First-principles data

Calculations on tetragonal cadmium manganese indium telluride Cd₄MnIn₂Te₈ (space group I4̄m2) with r2SCAN+rVV10 yield an elongation of the equilibrium shape of 1, a flatness of the equilibrium shape of 1.002, a share of the equilibrium shape on its main form of face of 66 %, a mean surface energy of the equilibrium shape of 0.37 J/m², a formation energy of a 5 nm particle of -0.385 eV per atom and a sphericity of the equilibrium shape of 0.90. Calculations on a (001) slab of triclinic MgAg₇Zn₄ intermetallic (space group P1̄) with RPA, on RPBE's structures (remark: relaxed again to a volume 8% larger than its try's) yield an adsorption energy of CO in the RPA of 0.04 eV.